compound  symmetry  case  method  result
La3Pd4  P21/m  neutral La vacancy (7-fold site), 28-atom cell, La-rich  SevenNet-l3i5 (machine-learned potential)  ΔE$_f$ 2.41 eV
InAuNiSn  C2/m  -  MACE-MPA-0 (machine-learned potential)  frequency of the lowest Γ-point optical mode (negative values denote imaginary frequencies) 52.72 cm⁻¹